DFT results

($\bar{3}$12) twinning boundary in the β polymorph of Ga$_{2}$O$_{3}$ | r2SCAN (remark: a lower structure may exist) | r$_{void}$,max (void center to nearest nucleus) 2.12 Å
monoclinic zirconium oxide (P2$_{1}$/c, No. 14), point defect $\mathrm{Cl_{O}}$, charge 0, spin 1/2, on the O site with 3 Zr at a mean 2.09 Å, about C1 symmetry, nucleus: Zr with 7 O at 2.03 to 2.32 Å, 4.02 Å from the atom with the most spin | DD-PBE0 on HSE06 geometries (remark: not checked against measurements) | quadrupole interaction constant eQV_zz/h for zirconium-91 -26.8 MHz
monoclinic HfO$_{2}$, space group P21/c, with Te substituted on 6.25% of the cation sublattice, zero pressure, one Hf$_{30}$Te$_{2}$O$_{64}$ SQS | PBEsol (remark: not checked against measurements) | energy difference from the polar Pca2_1 phase, E − E(Pca2_1) -61.4 meV per formula unit
single gas-phase pair of neutral N and Hg atoms, lowest electronic state obtained, classical binary collision, repulsive part of the potential only, energy in the centre-of-mass frame | scalar-relativistic ωB97M-V (remark: not checked against measurements) | diffusion cross section at 100 eV 2.98 Å² | diffusion cross section at 300 eV 1.79 Å² | diffusion cross section at 1000 eV 0.926 Å² | diffusion cross section at 3000 eV 0.440 Å²
the reaction Sc(Cp)* + H* → Sc* + CpH* on Al/Sc-terminated Al3Sc(111) | rev-vdW-DF2 (remark: this method puts whole depositions too far uphill) | reaction energy for separately adsorbed reactants and products 2.06 eV
pentatitanium trisilicide (Ti$_{5}$Si$_{3}$) (P6$_{3}$/mcm, No. 193), point defect $\mathrm{Ta_{Ti}}$, lowest-energy inequivalent site | r2SCAN | atomic magnetic moment of tantalum 0.0 μ_B | relaxation volume ΔV$_{rel}$ -0.1 Å^3 | d$_{min}$(Ta-Si) 2.58 Å | d$_{min}$(Ta-Ti) 3.12 Å
Co_5/NH-TiN(111) (full NH layer on the next N sites), minimum-energy configuration found, non-reacted with the surface | RPBE (remark: the same calculation in r2SCAN+rVV10 missed its lab check; rests on an intact structure that is metastable against reacting with the surface; an idealized termination) | E$_{b}$ = [n E$_{adatom}$/slab − E$_{cluster}$/slab − (n − 1) E$_{slab}$]/n 0.19 eV | reaction energy for cluster(N) → cluster(N−1) + isolated adatom, all adsorbed -0.80 eV | E/atom above the bulk metal 1.77 eV | energy released per atom on forming the adsorbed cluster from free gas-phase atoms (positive if exothermic) 2.58 eV
O interstitial in 1:4:1 (In:Ga:Zn) amorphous In-Ga-Zn oxide, at a site where it rests at charge 0 as a peroxide ion, with O bonded to Ga at 1.84 Å, Zn at 2.04 Å, and O bonded to In at 2.22 Å, Ga at 2.28 Å | r2SCAN (remark: a learned potential made the glass; not checked against measurements, and a related check on crystals missed; a single hole may be bound too weakly; one site in one model; includes a lasting rearrangement of the glass; a lower form of another sort isn't counted) | trap depth E$_{c}$ − E$_{t}$ (0/1-) 1.18 eV | trap level E$_{t}$ − E$_{v}$ (0/1-) 0.38 eV
reaction TiF* + H* → Ti* + HF* on Al-terminated γ-TiAl(110) | rev-vdW-DF2 (remark: the saddle is only one stage's, and another may be higher; DFT didn't follow the whole path) | transition-state Ti–F bond length for the bond being broken 4.33 Å | F–H distance in the transition state, forming bond 0.97 Å | rigid-slab imaginary frequency at the first-order saddle point, given as a positive number 35 1/cm | total net Bader charge of the adsorbed species in the TS geometry 0.35 e | ΔE$_{ZPE}$‡ for the forward reaction 0.04 eV
sinoite (disilicon dinitride oxide), point defect $\mathrm{H_{N}}$, each chemical potential set to the energy per atom of the pure element | rev-vdW-DF2 with HSE06 band edges (remark: not checked against measurements) | formation energy with the Fermi level at midgap 4.66 eV | most stable charge state with the Fermi level at midgap 0.00 e
Mn at the Σ9 (221)[1-10] symmetric tilt grain boundary in fcc Ir, substituting for Ir, 1.13 solute atoms per nm² | PBEsol | Mn impurity moment 2.67 μ_B
single gas-phase pair of neutral B and C atoms, lowest potential curve found, separated-atom asymptote set to zero | scalar-relativistic Hartree-Fock (remark: not checked against measurements) | interaction energy at a separation of 0.6 Å 61.21 eV | interaction energy at a separation of 0.7 Å 38.15 eV | interaction energy at a separation of 0.8 Å 22.57 eV | interaction energy at a separation of 0.9 Å 11.48 eV | interaction energy at a separation of 1 Å 4.337 eV | interaction energy at a separation of 1.1 Å 0.358 eV
H-elimination step cyclo[CCH$_{2}$CH$_{2}$CHCHCH$_{2}$CH$_{2}$CH]* → cyclo[CCH$_{2}$CH$_{2}$CHCHCHCH$_{2}$CH]* + H* on an Rh(211) slab | rev-vdW-DF2 | transition-state C–H bond length for the bond being broken 1.46 Å | rigid-slab imaginary frequency at the first-order saddle point, given as a positive number 792 1/cm | total net Bader charge of the adsorbed species in the TS geometry -0.22 e | ΔE$_{ZPE}$‡ for the forward reaction -0.13 eV
AcBbA BcCaB structure of bilayer α-In$_{2}$Se$_{3}$ with octahedral sides out and tetrahedral sides in, P = 2 GPa along the layer normal, ABC notation starting at the bottom, uppercase for anion sites | rev-vdW-DF2 (remark: not checked against measurements; a layer's own planes slip at some shifts, so it may keep its form only by symmetry) | potential step ΔV (upper minus lower vacuum) -16.3 mV | rigid-layer shear (C) mode frequency 17.7 1/cm | layer-breathing mode (LBM) frequency for rigid layers 31.1 1/cm | ⟨φ⟩_top − ⟨φ⟩_bottom (layer averages of the electrostatic potential at the atoms) -16.1 mV
monoclinic HfO2(001) between TiN(111) electrodes, Hf atom (bonded to 4 O at 1.99 to 2.26 Å and 1 Ti at 3.10 Å; 2.5 Å into the monoclinic HfO2(001) from the electrode's outer plane) in a stack | PBEsol ΔSCF on r2SCAN geometries (remark: atoms' shifts narrowly missed their lab check; one small model of the interface; a final state screened by an electron from the metal, up to 1 eV under the poorly screened one; the oxide's binding energies are probably too high) | Fermi-referenced Hf 4f binding energy of the solid minus the vacuum-referenced value for HfF$_{4}$ gas -9.17 eV
Hf$_{3}$Al$_{3}$C$_{5}$ (P6$_{3}$/mmc, No. 194), r2SCAN-relaxed structure | HSE06 | v$_{F}$ (Fermi-surface average) 10.0 ×10⁵ m/s
aqueous complex formation ([Ca(H$_{2}$O)$_{9}$]^2+ + C$_{3}$H$_{2}$O$_{4}$^2- = [Ca(C$_{3}$H$_{2}$O$_{4}$)(H$_{2}$O)$_{7}$] + 2 H$_{2}$O), ligand, in any protonation state: malonate | PBE0-D3(BJ)/SMD//B3LYP-D4 with no outer waters (remark: the same calculation in ωB97M-V/SMD missed its lab check; the method's mean absolute error on like measurements is 8.8 log units) | log K for binding at 25 °C 11.2
beta-trisilicon tetranitride, point defect $\mathrm{Pt_{Si}}$, charge +1, spin 1/2, about Cs symmetry, nucleus: N with 2 Si at 1.72 to 1.74 Å and 1 Pt at 1.96 Å, 1.96 Å from the atom with the most spin, mean of 2 alike | HSE06 | isotropic ¹⁴N hfcc 3.73 MHz | ¹⁴N dipolar HFCC A$_{dip}$ (A∥ = A$_{iso}$ + 2A_dip) 8.44 MHz | quadrupolar coupling constant C$_{Q}$ for nitrogen-14 3.81 MHz | electric field gradient asymmetry parameter 0.83 | Voronoi spin population of the atom 0.137 electrons | PAW-sphere s spin population of the atom 0.003 electrons
reaction between surface-bound H$_{2}$O and one chlorine adatom that leaves HCl and OH adsorbed on the Si-terminated (10$\bar{1}$1) face of hexagonal MoSi$_{2}$ | r2SCAN+rVV10//rev-vdW-DF2 (remark: not checked against measurements) | reaction energy for separately adsorbed reactants and products 0.39 eV
gaseous In(CF3), name: (trifluoromethyl)indium | ωB97M-V//ωB97X-D3(BJ) | √⟨r²⟩ of the orbital emptied upon vertical ionization 2.0 Å
single molybdenum adatom on Cu(111) whose surface layer is a quarter Ir | r2SCAN+rVV10 (remark: this method missed its lab check on metal adatoms; the added element's arrangement is assumed; one such structure, met by chance) | E$_{ads}$ (free-atom reference) after it has entered or rearranged the surface -3.451 eV
intermediate state in Ge-Sn bond cleavage by HF(aq) in GeSn modeled as the cluster GeH$_{3}$-SnH$_{3}$, 3 further explicit waters, etchant at 1 mol/L, direct path with no adduct; at this point: with the bond broken and a new group on the center | B3LYP-D4/C-PCM | d(Ge–Sn) for the bond to the leaving group 3.628 Å | length of the new Ge-F bond 2.016 Å | entering group–reaction centre–leaving group bond angle 170 degrees
a-InGaZnO (In:Ga:Zn = 4:2:3), 96 O atoms, defect-free quenched configuration #1 | r2SCAN (remark: such values missed their lab check; a learned potential made the glass) | average magnitude of the ¹⁷O quadrupole coupling constant C_Q over all O atoms 3.32 MHz | average absolute ¹⁷O NQCC (C_Q) across the 37 sites bonded to 3 metal cations 4.66 MHz | average absolute ¹⁷O NQCC (C_Q) across the 59 sites bonded to 4 metal cations 2.48 MHz
La substituting for Hf at the 180° domain wall on (100) in ferroelectric orthorhombic (Pca2_1) HfO$_{2}$, tetragonal motif maintained across the boundary, polar layers not offset, defect with charge -1 at (0, 0, 0) in the paraelectric parent cell, 51 Å² of boundary per defect, boundary motion via O ions shifting inside their own cation tetrahedra | r2SCAN+rVV10 (remark: not checked against measurements; depends on the cell's width) | intrinsic domain-wall motion barrier (no defect) for the same wall area 0.308 eV
wurtzite-type AlN doped with magnesium on 4.17% of the cation sites and oxygen on 4.17% of the anion sites, stress-free, one Al$_{46}$Mg$_{2}$N$_{46}$O$_{2}$ SQS, most favourable unconstrained ferroelectric reversal path identified in a cell of 48 f.u. | LDA (remark: not checked against measurements) | barrier height for polarization switching 86.8 meV per formula unit
a-InGaZnO (In:Ga:Zn = 2:2:1), O atom (bonded to 2 Ga and 1 Zn; 2.80 Å from the defect) at interstitial H (charge -1; as H on metal; nearest metals Zn at 1.6 Å, In at 1.9 Å, In at 3.0 Å, Zn at 3.3 Å and Zn at 3.3 Å) | LAK on r2SCAN geometries (remark: such values missed their lab check; a learned potential made the glass; usually not the lowest form at this charge; includes a lasting rearrangement of the glass) | NQCC C_Q for ¹⁷O -4.64 MHz
*H$_{2}$O → *OH + *H on Mo(110) predosed with bromine to 6.2 atoms nm⁻², A = 1.12 nm² | optB88-vdW//rev-vdW-DF2 (remark: not checked against measurements) | reaction energy for separately adsorbed reactants and products -1.14 eV
KHg2-type SrAl$_{2}$, r²SCAN meta-GGA geometry, axes labelled b, c, a from longest to shortest | PBEsol + Boltzmann transport with a constant mean free path (remark: not checked against measurements) | transverse ordinary magnetoresistance Δρ/ρ$_{0}$ (three-axis mean, B × mean free path = 100 T·nm) 2.6 % | transverse ordinary magnetoresistance Δρ/ρ$_{0}$ (three-axis mean, B × mean free path = 1000 T·nm) 100 % | ordinary (orbital) longitudinal magnetoresistance averaged over three axes at a field–mean-free-path product of 100 T nm 0.74 % | ordinary (orbital) longitudinal magnetoresistance averaged over three axes at a field–mean-free-path product of 1000 T nm 15 %
gas-phase reaction Co(allyl)(CO)3 → Co(CO)3 + allyl | a collision-limit estimate on CCSD(T)//PBE0-D3(BJ) (remark: not checked against measurements; a large T1 diagnostic; the program warned about an electronic state) | maximum possible log10 k∞ at 200 °C, k∞ in s⁻¹ -10.8 | maximum possible log10 k∞ at 300 °C, k∞ in s⁻¹ -5.4 | maximum possible log10 k∞ at 400 °C, k∞ in s⁻¹ -1.6
2H-aluminium nitride, point defect $\mathrm{P_{i}}$, q = -1 | HSE06 | 3rd to 4th shortest P–Al interatomic distance 2.48 Å | P–Al bond-stretching force constant k (3rd–4th closest Al atoms) 2.6 eV/Å²
Ru atom dissolved interstitially in amorphous Si$_{4}$O$_{5}$N$_{2}$, in charge state 0, mean value across supercells | r2SCAN (remark: a learned potential made the glass) | Q$_{Bader}$(Ru) at the saddle point of the migration path 0.18 e | M$_{tot}$ at the migration TS 2 μ_B | d$_{min}$(Ru–X), X = any atom, migration saddle point 2.29 Å | strain energy of the glass at the transition state of migration 0.49 eV
wurtzite CoO(0001) with 5.7 bridging OH per nm² (a model of native cobalt oxide), reaction Ru(EtCp)2 → C14H17Ru* + H* (by C-H scission; Ru(EtCp)2 = bis(ethylcyclopentadienyl)ruthenium) at a full inhibitor layer of acetic acid (bound by AcOH + OH* → C2H3O2* + H2O; 5.7 per nm²), supercell area of 1.40 nm² | r2SCAN+rVV10 | atoms-in-molecules (AIM) charge of the reacting O atom at the transition state -1.25 e | atoms-in-molecules (AIM) charge of the reacting Co atom at the transition state 1.19 e | atoms-in-molecules (AIM) charge of the reacting C atom at the transition state -0.36 e | atoms-in-molecules (AIM) charge of the reacting H atom at the transition state 0.44 e